Simulation summary

When barium iridium silicide (BaIrSi) (P2₁3) is calculated with r²SCAN, for the best-conducting or the mean polarisation (remark: above a zero of ε1 at 1.11 eV that is too damped to count), the ħω_p of the lowest plasmon (most conductive polarisation or polarisation average) is 12.33 eV. We ran G0W0 with spin-orbit coupling on SnIBr (Pnma) and found that its theoretical band gap is 3.40 eV.